Calculated properties

compound & space group & system & method & remark & substitution energy [eV] \\
\hline
Ti4Co7Ge6 & Im-3m & vanadium dopant on a Ge site, substituted fraction x = 1/12 & HSE06 & doubtful: it includes the strain energy of another functional's geometry & 0.73 \\
TaRuAu & I4mm & point defect Ga_Au, substituted fraction x = 1/9 & LDA & - & -0.75 \\